DFT results

| Compound | Symmetry | Theory | Remark | Formation energy [eV/atom] |
|---|---|---|---|---|
| SnP | R3m | r2SCAN+D3(BJ) | - | 0.03 |
| InGe | P4/mmm | WC | doubtful: it includes the strain energy of another functional's geometry | 0.18 |
| In2Ga2BAs5 | I-4m2 | LDA | - | -0.05 |
| Y2PtAg | Amm2 | LDA | doubtful: it includes the strain energy of another functional's geometry | -0.78 |